B at the Σ7 (213̄0)[0001] STGB in hcp Ru, interstitial site, solute coverage 1.64 atoms/nm² / r2SCAN / shortest B-Ru distance 2.02 Å / Bader charge of the B solute -0.11 e / expansion normal to the boundary, relative to the clean one 0.08 Å
CsCl-type RuAl Σ3 (111)[11̄0] symmetric tilt boundary with interstitial B, solute coverage 1.62 atoms/nm² / r2SCAN (remark: the solute changed the boundary's structure) / shortest B-Ru distance 1.94 Å / shortest B-Al distance 2.16 Å / Bader charge of the B solute -0.41 e / expansion normal to the boundary, relative to the clean one 0.14 Å